Computed values

[r2SCAN] NbNi6Cu5 intermetallic (space group P2/m): d_NN(Ni–Cu) = 2.45 Å, nearest-neighbour spacing d(Cu–Cu) = 2.46 Å, d_NN(Nb–Ni) = 2.50 Å